compound; symmetry; case; method; result
magnesium sulphide; No. 225; on the lattice of MgSe; DFT (PBE); "mean nearest-neighbor separation 2.754 Å; average distance from the S site to its 6 nearest neighbors 2.754 Å"
zinc-blende mercuric telluride; -; +0.8% uniaxial strain along [001]; DFT (PBEsol); "ΔE vs. the undeformed cell 0.127 meV/atom; uniaxial stress σ (positive in tension) 0.164 GPa"